Calculated properties

compound  case  theory  r(Ni–O_carboxyl) [Å]  Ni–N_amine bond distance [Å]
monoanion [Ni(C$_2$H$_4$NO$_2$)$_3$]⁻ in water solution  octahedral, triplet, ligand bound by 3 amine N and 3 carboxyl O; ligand, in any protonation state: glycinate  B3LYP-D4/C-PCM with no outer waters  2.102  2.113